{"formula": "monoclinic HfO2", "sg": "P21/c", "case": "Nb on Hf's site next to a vacancy of O, on the O site with 3 Hf neighbours at a mean 2.08 Å, net spin 1 μB at charge +2 and 0 μB at charge +1", "xc": "HISS", "remark": "a lower electronic state was found; such values missed their lab check", "vertical emission energy if radiative (electron capture at charge +2) [eV]": 1.12, "vertical photoionization energy (electron release from charge +1) [eV]": 3.52}
{"formula": "CH2CH* → CH2* + CH* on Rh(211)", "xc": "RPBE//rev-vdW-DF2", "remark": "not checked against measurements", "reaction energy (each species adsorbed separately) [eV]": -0.05}
{"formula": "the gas-phase dissociative ionization e⁻ + GeHFCl2 → GeHFCl + Cl⁺ + 2 e⁻", "xc": "r2SCAN-D4//ωB97X-D3(BJ)", "remark": "not checked against measurements", "thermochemical threshold energy at 0 K [eV]": 17.00}
{"formula": "electron-impact ion-pair formation from gas-phase InH2Cl giving InH2⁺ and Cl⁻", "xc": "ωB97M-V//ωB97X-D3(BJ)", "remark": "not checked against measurements", "thermochemical threshold energy at 0 K [eV]": 7.29}
{"formula": "otherwise hydrogen-covered silicon (110) face", "case": "band of the bend of SiH bonded to three Si (the lower in wavenumber of 2 such; one mode per cell) at the reacting site after the step Si2H5* → SiH* + SiH4(g) (at two bonded surface atoms (Si-Si2H5 and Si-H)), 1.3 nm² cell", "xc": "rev-vdW-DF2", "remark": "not checked against measurements; the product may have lower forms", "infrared intensity (per cell, field normal to the surface) [km/mol]": 0.9}
{"formula": "amorphous Si3N4 with 4.3 NH2 and 4.3 NH per 100 Å² of surface", "case": "TiCl4 adsorbed on a full inhibitor layer of acetylacetone (enol) (bound by Hacac + NH2* → C5H7O2* + NH3; 3.4 per nm²), 1.16 nm² cell, gas at 10 Pa", "xc": "transition-state theory on ωB97M-V//r2SCAN+rVV10", "remark": "not checked against measurements; one patch of a glass that a learned potential made; the slab has a lower form; with estimated vibrations", "log10 of the equilibrium fractional coverage by the intact molecule, ignoring reactions (250 °C)": -4.2}
{"formula": "the reaction CH2C* → CH2* + C* on Co(0001)", "xc": "rev-vdW-DF2", "remark": "this method missed its lab check", "activation barrier from the adsorbed reactant [eV]": 1.45}
{"formula": "Y/Ta co-substituted Pca2₁ Hf0.5Zr0.5O2 (Y on 6.25% of cation sites, Ta on 6.25% of cation sites)", "case": "stress-free, one quasi-random Hf14Zr14Y2Ta2O64 cell, single domain, axis 1 the long one and 3 along the polarization as counted from fluorite", "xc": "r2SCAN", "remark": "not checked against measurements", "elastic constant C11 [GPa]": 354, "elastic constant C22 [GPa]": 394, "elastic constant C33 [GPa]": 385, "elastic constant C23 [GPa]": 128, "elastic constant C13 [GPa]": 104, "elastic constant C12 [GPa]": 136}
{"formula": "a-In-Ga-O (cation ratio In:Ga = 3:1)", "case": "Ga atom (neighbours O at 1.80, 1.85 and 1.87 Å; H at 1.61 Å; nearest metal In at 3.02 Å; 1.61 Å from the defect) at an O vacancy holding two H (charge 0; as two H on metals; the missing O was bonded to 1 In and 2 Ga; nearest metals Ga at 1.8 Å, In at 2.2 Å, Ga at 2.5 Å, Ga at 2.9 Å and Ga at 3.5 Å)", "xc": "HSE06 ΔSCF on r2SCAN geometries", "remark": "not checked against measurements; a learned potential made the glass", "core-level Ga 2p binding-energy shift (relative to its element's mean in the defect-free film) [eV]": 0.03}
{"formula": "clean W(110)", "case": "reaction AlMe2(OiPr) → AlMe(OiPr)* + Me* (AlMe2(OiPr) = isopropoxodimethylaluminium) at a full inhibitor layer of (dimethylamino)trimethylsilane (bound by SiMe3(NMe2) → SiC5H14N* + ½ H2; 2.0 per nm²), 1.48 nm² cell, gas at 10 Pa", "xc": "transition-state theory on optB88-vdW//r2SCAN+rVV10", "remark": "not checked against measurements; from a constrained structure, not a true saddle; the top may be a constrained point on the way into the layer; with estimated vibrations", "Arrhenius activation energy of the reaction from the adsorbed state (250 °C) [eV]": 0.72, "log10 of the rate constant of the reaction from the adsorbed state in s⁻¹ (250 °C)": 5.2, "log10 of the reverse rate constant in s⁻¹ (250 °C)": 1.5, "log10 of the forward rate per site in s⁻¹, ignoring the reverse reaction (250 °C)": -2.6}
{"formula": "methylated amorphous SiO2 with 2.8 Si-CH3/nm² and 1.4 OH/nm² (model of SiOCH)", "case": "(ethylcyclopentadienyl)(pyrrolyl)ruthenium adsorbed on a full inhibitor layer of (dimethylamino)trimethylsilane (bound by SiMe3(NMe2) + H* → SiC3H9* + C2H7N; 0.7 per nm²), 1.45 nm² cell", "xc": "transition-state theory on rev-vdW-DF2//r2SCAN+rVV10", "remark": "not checked against measurements; one patch of a glass that a learned potential made; the slab may have a lower form; with estimated vibrations", "log10 of the rate constant of molecular desorption in s⁻¹ (150 °C)": 12.0}
{"formula": "Ta2Si", "sg": "I4/mcm", "case": "Ta-Si divacancy", "xc": "RPBE", "remark": "the same calculation in r2SCAN missed its lab check on diffusion in compounds", "migration barrier (in the basal plane) [eV]": 1.34, "activation energy of diffusion, formation plus migration (in the basal plane, stoichiometric crystal at 300 °C) [eV]": 6.12, "migration barrier (along c) [eV]": 0.63, "activation energy of diffusion, formation plus migration (along c, stoichiometric crystal at 300 °C) [eV]": 5.41}
{"formula": "MgO", "sg": "Fm-3m", "case": "As_Mg center, charge +1, no free-carrier scattering, 1e20 defects/cm³", "xc": "r2SCAN + T-matrix and Boltzmann transport", "remark": "this method missed its lab check on dopants that give free carriers; the defect's scattering is probably a little low", "mean phonon-defect scattering rate from the force-constant change alone (2 THz) [ns⁻¹]": 0.042, "mean phonon-defect scattering rate from the force-constant change alone (3 THz) [ns⁻¹]": 0.29, "mean phonon-defect scattering rate from the force-constant change alone (4 THz) [ns⁻¹]": 1.7, "mean phonon-defect scattering rate from the force-constant change alone (6 THz) [ns⁻¹]": 150, "mean phonon-defect scattering rate from the force-constant change alone (8 THz) [ns⁻¹]": 64, "mean phonon-defect scattering rate from the force-constant change alone (12 THz) [ns⁻¹]": 130}
{"formula": "amorphous In-Ga-Zn-O (In:Ga:Zn = 5:1:6)", "case": "H atom (neighbours Zn at 1.64 Å (which has 4 O), In at 1.93 Å (5 O); nearest O at 2.60 and 2.65 Å) at an O vacancy holding one H (charge +1; as H on metal; the missing O was bonded to 1 In and 3 Zn; nearest metals Zn at 1.8 Å, In at 2.1 Å, Zn at 2.4 Å, Zn at 2.4 Å and In at 3.6 Å)", "xc": "LAK on r2SCAN geometries", "remark": "such values missed their lab check, which had only other elements; a learned potential made the glass", "quadrupole coupling C_Q of ²H [MHz]": 0.055, "field-gradient asymmetry η": 0.52}
{"formula": "an O vacancy near the interface of amorphous Al2O3 on amorphous InGaZnO4", "case": "0.4 Å into the amorphous Al2O3 from interface 2, total charge 0, reaction: the O vacancy + H2 → 2 H on its cations", "xc": "r2SCAN", "remark": "one path at one site in one model; the H2 is bound to the site; not checked against measurements", "energy of the transition state relative to the neutral site alone and H2 in the gas [eV]": 1.32, "energy of the final state relative to the neutral site alone and H2 in the gas [eV]": 0.32}
{"formula": "rock-salt HfN", "measured": "a = 4.53 Å (cF8, powder, made by milling Hf in nitrogen)", "xc": "RPBE", "lattice constant a [Å]": 4.575}
{"formula": "S at the Σ9 (221)[1-10] symmetric tilt grain boundary in fcc Cu", "case": "1.3 solute atoms per nm²", "xc": "PBEsol", "remark": "the same calculation in r2SCAN missed its lab check", "segregation energy from its most stable site in bulk Cu (negative if bound) (most stable site) [eV]": -0.69}
{"formula": "H:GaP(001)-2×2", "case": "reaction In(CH3)3(g) + H* → In(CH3)2* + CH4(g) (exchange with a surface group; the molecule's C atom bonds to the surface group's H atom, and the rest of the molecule stays on the surface) at a surface P atom, one H on each dimer, 1.18 nm² cell", "xc": "ωB97M-V//r2SCAN+rVV10", "remark": "not checked against measurements", "adsorption energy before reaction (negative if bound) [eV]": -0.99, "reaction energy (from the separated reactants to the separated products) [eV]": -1.54, "reaction energy (from the separated reactants to the adsorbed products, before desorption) [eV]": -1.77, "desorption energy of the gaseous product [eV]": 0.23}
{"formula": "gaseous PtF4", "xc": "ωB97M-V//PBE0-D3(BJ)", "remark": "spin-orbit coupling is treated only roughly", "ground-state spin multiplicity": 3}
{"formula": "the reaction SiCl3N(C(CH3)(NCH(CH3)2))(CH(CH3)2)* → iPr-amd* + SiCl3* on Ni/Si-terminated NiSi(111)", "case": "iPr-amd: N,N'-diisopropylacetamidinate", "xc": "optB88-vdW//rev-vdW-DF2", "remark": "not checked against measurements; a lower, chelated state may have been missed", "reaction energy (each species adsorbed separately) [eV]": -1.60}
{"formula": "amorphous In2O3", "case": "O atom (bonded to 3 In; to 4 In without the defect; 2.95 Å from the defect) at interstitial H (charge -1; as H on metal; nearest metals In at 1.9 Å, In at 2.0 Å, In at 2.8 Å, In at 2.8 Å and In at 3.1 Å)", "xc": "HSE06 on r2SCAN geometries", "remark": "such values missed their lab check; a learned potential made the glass; usually not the lowest form at this charge; includes a lasting rearrangement of the glass", "quadrupole coupling C_Q of ¹⁷O [MHz]": 3.71}
{"formula": "reaction Co(tmeda)Cl2(g) + SiCl4(g) + 3 H2(g) → CoSi(s) + tmeda(g) + 6 HCl(g)", "case": "tmeda: tetramethylethylenediamine", "xc": "r2SCAN+rVV10//rev-vdW-DF2", "remark": "this method missed its lab check, putting depositions too far uphill", "electronic reaction energy [eV]": 3.60, "reaction free energy with each gas at 1 bar (200 °C) [eV]": 2.06, "reaction free energy with each gas at 1 bar (300 °C) [eV]": 1.75, "reaction free energy with each gas at 1 bar (400 °C) [eV]": 1.45}
{"formula": "otherwise H-covered Si(110)", "case": "reaction SnH3* → SnH* + H2(g) (elimination from an adsorbed fragment; the group's H leaves with one of its own H atoms) at two bonded surface atoms (Ge-SnH3 and Ge-H), 1.25 nm² cell", "xc": "ωB97M-V//r2SCAN+rVV10 with a CCSD(T) cluster correction", "remark": "not checked against measurements; the surface rearranged as it relaxed", "reaction energy (to the separated products) [eV]": 0.60, "reaction energy (to the adsorbed products, before desorption) [eV]": 0.53, "desorption energy of the gaseous product [eV]": 0.06}
{"formula": "Ca5Ir", "sg": "Pnma", "case": "r2SCAN structure, axes c < a < b", "xc": "LAK + Boltzmann transport with a constant relaxation time", "remark": "the same calculation in r2SCAN missed its lab check on Hall coefficients for a constant mean free path", "ordinary weak-field Hall coefficient at 295 K (negative if electron-like) (field along a) [×10⁻¹⁰ m³/C]": -13.3, "ordinary weak-field Hall coefficient at 295 K (negative if electron-like) (field along b) [×10⁻¹⁰ m³/C]": -4.45, "ordinary weak-field Hall coefficient at 295 K (negative if electron-like) (field along c) [×10⁻¹⁰ m³/C]": -8.19, "ordinary weak-field Hall coefficient at 295 K (negative if electron-like) (averaged over directions) [×10⁻¹⁰ m³/C]": -8.64}
{"formula": "antiparallel bilayer of SnS2 on H-MoTe2 sliding from AbA BaC to AbA CbA stacking", "case": "sites lettered from the bottom, anions in capitals, strained to a common lattice", "xc": "LDA", "remark": "not checked against measurements", "peak interlayer shear stress (out of AbA BaC stacking) [MPa]": 739}
{"formula": "3C-SiC", "sg": "F-43m", "case": "N migration by the interstitial mechanism, path: the lowest for long-range travel, charge 0", "xc": "HSE06", "remark": "a rival form or path lies close; not checked against measurements", "migration volume (positive if pressure raises the barrier) [Å³]": -3.2, "slope of the migration barrier with tensile biaxial strain in the (001) plane (minimum over orientations) [meV/%]": -67, "slope of the migration barrier with tensile biaxial strain in the (001) plane (maximum over orientations) [meV/%]": 321, "slope of the migration barrier with tensile strain under uniaxial stress along [110] (minimum over orientations) [meV/%]": -45, "slope of the migration barrier with tensile strain under uniaxial stress along [110] (maximum over orientations) [meV/%]": 248}
{"formula": "dissociative electron attachment to gas-phase SnBr4 yielding Br⁻ and SnBr3", "xc": "r2SCAN-D4//ωB97X-D3(BJ)", "remark": "not checked against measurements", "thermochemical threshold energy at 0 K [eV]": -0.44}
{"formula": "Al3Nb", "sg": "I4/mmm", "case": "Nb randomly substituted for Al, D022 structure, 6.2 per 100 lattice sites, or 8% of the Al sites", "xc": "PBEsol", "root-mean-square displacement of the atoms from their lattice sites [Å]": 0.06, "largest principal strain against the perfect crystal at equal volume (in any cell, uncertain by up to 2 points) [%]": 0.9}
{"formula": "C", "sg": "Fd-3m", "case": "Zr_C center, neutral", "xc": "HSE06", "remark": "from a small supercell, whose images affect the defect strongly", "on-site force constant of Zr (softest direction) [eV/Å²]": 25.7, "on-site force constant of Zr (intermediate direction) [eV/Å²]": 65.8, "on-site force constant of Zr (stiffest direction) [eV/Å²]": 65.8}
{"formula": "Ge(100)-(2×1), with one H on each dimer atom", "case": "reaction SiH4 → SiH3* + H*, 1.28 nm² cell", "xc": "r2SCAN+rVV10", "length of the new Si-Ge bond in the product [Å]": 2.38, "length of the new H-Ge bond in the product [Å]": 1.53}
{"formula": "amorphous In-Ga-Zn-O (In:Ga:Zn = 1:3:6)", "case": "Zn atom (neighbours O at 1.85, 1.90 and 1.91 Å; nearest metal Zn at 2.97 Å; 2.32 Å from the defect) at an O vacancy (charge +2; the missing O was bonded to 1 In, 2 Ga and 1 Zn; nearest metals Zn at 2.3 Å, In at 2.6 Å, Ga at 2.8 Å, Ga at 2.9 Å and Ga at 3.1 Å)", "xc": "HSE06 on r2SCAN geometries", "remark": "such values missed their lab check; a learned potential made the glass", "quadrupole coupling C_Q of ⁶⁷Zn [MHz]": 58.2, "field-gradient asymmetry η": 0.15}
{"formula": "adlayer of iPr-amd on Si-terminated NiSi2(111)", "case": "1.54 nm² cell, iPr-amd: N,N'-diisopropylacetamidinate", "xc": "RPBE//rev-vdW-DF2", "remark": "not checked against measurements", "mean formation energy per adsorbate (0.7 per nm², against CH4(g), NH3(g) and H2(g)) [eV]": 8.51, "mean formation energy per adsorbate (1.3 per nm², against CH4(g), NH3(g) and H2(g)) [eV]": 8.62, "mean formation energy per adsorbate (2.0 per nm², against CH4(g), NH3(g) and H2(g)) [eV]": 9.61, "mean formation energy per adsorbate (2.6 per nm², against CH4(g), NH3(g) and H2(g)) [eV]": 9.32}